Calculations on Br substituting for Te in InBiTe [Pnma] (1 in 8) with r²SCAN yield a calculated maximum bandgap in the neighbourhood of the Fermi energy of 0.467 eV and a calculated gap between the highest occupied and lowest unoccupied levels of 0.000 eV.